First-principles data

Ag8Cd3MnGe4Te8Se8 (C2); r²SCAN+rVV10 (remark: the magnetic order is undecided); magnetic moment per atom 0.16 Bohr magnetons per atom
AgBa4NaAs2Te2 (No. 59); r²SCAN+rVV10; magnetic moment per atom 0.00 Bohr magnetons per atom